First-principles data

B3LYP-D4/C-PCM with 12 explicit outer waters gives the [Ru(SO4)2(H2O)4]⁻ anion in water (octahedral, doublet, ligand bound by 2 sulfuryl O; ligand, in any protonation state: sulfate) a mean bond length from Ru to the ligand's sulfuryl O of 2.024 Å, a mean ruthenium–oxygen distance for inner-sphere water ligands of 2.077 Å, a total number of HBs donated to the outer solvating waters of 3 and a count of accepted hydrogen bonds from outer-sphere water of 10.